Calculated properties

According to PBE, orthorhombic MoTcFeB2 [Cmmm] has a largest local moment of 1.94 μ_B, a saturation magnetisation μ_0M_s of 0.00 T, an absolute DOS spin polarization at EF of 0.0 % and a min(E_non-FM) − EFM of -39 meV per magnetic atom.